DFT results

PBEsol ΔSCF on r²SCAN+rVV10 geometries run on clean (0001) face of Al₂O₃ in the alpha phase, Si atom (in Br3Si; bonded to 3 Br, and to 3 O and Al of the surface) of reacted SiBr4 (split into Br3Si (on Al and O) and Br (on Al)), adsorbate coverage of 0.73 per nm² (remark: its lab check passed, but had no case like this; other products may be lower) finished: Si 2p3/2 binding energy (referenced to the vacuum level of the adsorbate-free surface, calibrated to one measured line) = 108.51 eV